First-principles data

Calculations on La$_{4}$Pd$_{3}$Zn (Pmm2) with r2SCAN meta-GGA yield an absorption cross section per unit volume of a small sphere in water from 400 to 700 nm of 22 μm²/μm³ and an absorption cross section per unit volume of a small sphere in water from 700 to 1350 nm of 6.8 μm²/μm³.

Calculations on TiTa$_{3}$Mo$_{4}$ (P4/mmm) with r2SCAN meta-GGA yield a rigidity modulus of 53.5 GPa, a modulus of elasticity in tension of 149 GPa, a Poisson's ratio of 0.39, a calculated density of 12.3 g/cm3, a hydrostatic bulk modulus of 222 GPa and a universal anisotropic index of 0.71.

Calculations on CsFe$_{2}$PuCl$_{8}$ (C2) with HSE06 hybrid DFT yield a highest Pu on-site moment magnitude within atom-centered spheres of 4.70 μ_B and a highest Fe on-site moment magnitude within atom-centered spheres of 3.46 μ_B.

With r2SCAN meta-GGA, we obtain for Zr$_{2}$Fe$_{3}$Ni (P6$_{3}$/mmc) a Fermi-level density of states of 0.61 per eV per atom.